Computed values

Sn segregant at the coincidence interface between Mo(110) and β-Si$_3$N$_4$(0001), Γ = 1/1.05 atoms/nm², 15:2 interface supercell, twisted by 19.5°, Si$_3$N$_4$ lattice strained 3.6% and 1.5%; DFT (PBEsol) (remark: the same calculation in r2SCAN missed its lab check; an idealized interface, with no sites tried inside the Si3N4; the fracture surfaces are metastable); change in Griffith work of interfacial separation per solute atom (Rice-Wang, negative if embrittling), solute on the molybdenum fracture surface -1.37 eV